aqueous reaction of HF with [Ga(OH)3-NH2]⁻, a cluster representing GaN in base, to break the Ga-N bond, 3 additional explicit waters, etchant concentration 1 mol/L, via initial coordination of the entering group to the metal; r2SCAN-D4/SMD//B3LYP-D4 (remark: this method missed its lab check; includes the metal's uptake of water; the metal may hold too few waters); relative Gibbs energy of the pre-reactive complex (25 °C, separated reactants as zero): -67.8 kJ mol⁻¹; Gibbs free energy of the first transition state (Ga-F bond formation) relative to the separated reactants at 25 °C: -58.9 kJ mol⁻¹; free energy at 25 °C of the intermediate with the bond unbroken and a new non-aqua ligand on the metal centre, relative to the isolated reactants: -86.9 kJ mol⁻¹; Gibbs energy at 25 °C of the second transition state, where the gallium–nitrogen bond breaks, referenced to infinitely separated reactants: -64.7 kJ mol⁻¹; G(product complex) − G(separated reactants) at 25 °C: -70.6 kJ mol⁻¹
process CoCl(OH)(g) + e⁻ → Co(OH)(g) + Cl⁺(g) + 2e⁻; CCSD(T)//ωB97X-D3(BJ) (remark: not checked against measurements); 0 K thermochemical threshold energy: 17.48 eV
perovskite-phase CaTiO3 with Ca and O vacancies (1 and 1, respectively, per 8 formula units), lowest in energy of the arrangements tried, cell shape and volume relaxed, space group P1; r2SCAN+rVV10 (remark: not checked against measurements; functionals give different space groups); average length of the bonds to calcium: 2.459 Å; shortest Ca–X bond (X = any bonded atom): 2.299 Å; effective CN of Ca atoms: 7.6; maximum displacement of calcium atoms from their ideal sites: 0.43 Å; average length of the bonds to titanium: 1.924 Å; shortest Ti–X bond (X = any bonded atom): 1.822 Å
the reaction SiO* → O* + Si* on Mo(110) precovered with 16.9 Si per nm², 1.12 nm² cell; optB88-vdW//rev-vdW-DF2 (remark: the same calculation in rev-vdW-DF2 missed its lab check on clean surfaces' barriers; the barrier may be too high, as the path starts above the reactants' lowest state); activation energy from the adsorbed reactant: 0.60 eV; energy of the activated complex relative to the reactant in the gas phase: -1.41 eV; transition-state energy relative to that on the clean surface, both referenced to the gas phase: 1.75 eV